DFT results

With r2SCAN, we obtain for a neutral aluminum vacancy (VAl) in W₂AlB₂ (#119) (Al-rich) a formation energy of 0.37 eV.
With r2SCAN, we obtain for a neutral Ni vacancy in WNiPt (P21/m) (Ni-rich) a formation energy of 1.80 eV.
Calculations on a neutral Zn vacancy in ZnS (R3m) (Zn-rich) with r2SCAN yield a formation energy of 4.67 eV.
With r2SCAN, we obtain for a neutral nitrogen vacancy (VN) in Ti₈CN₄ (#115) (N-rich) a formation energy of 4.16 eV.
Calculations on a neutral N vacancy in ZnIn6Al2SnN10 (P1) (N-rich) with r2SCAN yield a formation energy of 0.33 eV.
Calculations on a neutral yttrium vacancy (VY) in CaY₇Ag₂GeSi₆As₃ (#160) (Y-rich) with r2SCAN yield a formation energy of 4.66 eV.
Calculations on a neutral O vacancy in Ag2CuAsO4 (P1) (O-rich) with r2SCAN yield a formation energy of 1.73 eV.
With r2SCAN, we obtain for a neutral oxygen vacancy (VO) in SrCa₂MoO₆ (#2) (O-rich) a formation energy of 4.94 eV.